Simulation summary

formula; case; functional; remark; net Co growth per cycle (400 °C) [atoms/nm²]; net Si growth per cycle (400 °C) [atoms/nm²]
Co(tmeda)Cl₂/SiH₂Cl₂ thermal ALD of CoSi₂ on Si-terminated CoSi₂(111); doses: 10 Pa for 2 s then 100 Pa for 10 s, with 5 s purges, tmeda: tetramethylethylenediamine; a mean-field microkinetic model on RPBE//rev-vdW-DF2 (worse than guessing on published processes); "this model missed its lab check; growth from the precursor alone may be false; the precursor already loosens a ligand as it lands; the model has no sink for the precursor's carbon, so any that stays limits growth; some by-products' volatility is assumed; saturation is unsure, as dense layers rebuild the surface; no growth of CoSi2; that may be false, as this functional puts deposition too far uphill"; 0.14; 0.14